Relaxed structures from a DFT study of the reaction Rh(CH2CHCH2)(CO)2* → Rh(CH2CHCH2)(CO)* + CO* on Al/Rh-terminated RhAl(110) precovered with 5.9 CH3 per nm²

They can include metastable forms and reference structures, such as a clean host or a free molecule. Learned potentials proposed many of the starting structures, and made any amorphous part.

A slab (Al32C6H18Rh32), relaxed in rev-vdW-DF2 with the first 32 atoms held:
88
Lattice="10.3569 0 0 -3.4523 9.7646 0 0 0 25" pbc="T T F"
Rh 0.863 1.221 6
Al 3.452 1.221 6
Rh 6.042 1.221 6
Al 8.631 1.221 6
Al 0 3.662 6
Rh 2.589 3.662 6
Al 5.178 3.662 6
Rh 7.768 3.662 6
Rh -0.863 6.103 6
Al 1.726 6.103 6
Rh 4.315 6.103 6
Al 6.905 6.103 6
Al -1.726 8.544 6
Rh 0.863 8.544 6
Al 3.452 8.544 6
Rh 6.042 8.544 6
Al 0 0 8.114
Rh 2.589 0 8.114
Al 5.178 0 8.114
Rh 7.768 0 8.114
Rh -0.863 2.441 8.114
Al 1.726 2.441 8.114
Rh 4.315 2.441 8.114
Al 6.905 2.441 8.114
Al -1.726 4.882 8.114
Rh 0.863 4.882 8.114
Al 3.452 4.882 8.114
Rh 6.042 4.882 8.114
Rh -2.589 7.324 8.114
Al 0 7.324 8.114
Rh 2.589 7.324 8.114
Al 5.179 7.324 8.114
Rh 0.9 1.194 10.191
Rh 6.004 1.246 10.192
Al 8.631 1.22 10.244
Rh 2.569 3.675 10.187
Rh 7.764 3.662 10.183
Rh -0.87 6.108 10.193
Rh 4.323 6.097 10.193
Rh 0.885 8.53 10.188
Rh 6.048 8.543 10.182
Al 3.453 1.221 10.267
Al -0.009 3.648 10.255
Al 5.175 3.669 10.27
Al 1.726 6.103 10.291
Al 6.906 6.103 10.271
Al -1.719 8.54 10.271
Al 3.462 8.557 10.256
Rh 7.768 0.022 12.244
Rh 9.49 2.42 12.243
Rh 2.601 0.005 12.337
Rh 4.308 2.451 12.339
Rh 6.025 4.893 12.336
Rh -2.568 7.324 12.342
Al 1.727 2.449 12.378
Al 6.918 2.445 12.409
Rh 0.815 4.846 12.377
Al 3.429 4.885 12.362
Al 8.607 4.868 12.374
Al 0.022 7.322 12.359
Al 5.199 7.34 12.37
Rh 2.635 7.359 12.376
Al 1.721 9.758 12.387
Al 6.889 9.761 12.414
C 3.745 2.854 14.412
C 6.626 4.487 14.405
C 7.288 7.7 14.437
C -0.206 9.37 14.391
C 0.706 4.697 14.545
C 2.775 7.479 14.545
H 2.749 2.53 14.75
H 6.482 3.451 14.748
H 7.638 4.79 14.718
H -0.351 8.337 14.743
H 0.8 9.682 14.715
H 3.889 3.888 14.76
H 6.283 7.391 14.764
H -2.916 8.734 14.781
H 2.522 0.245 14.913
H 4.49 2.224 14.918
H 0.296 3.74 14.895
H 5.912 5.126 14.946
H 0.063 5.504 14.925
H 3.432 6.679 14.915
H 3.174 8.438 14.899
H 1.713 4.834 14.957
H -2.338 7.06 14.953
H 1.773 7.323 14.962
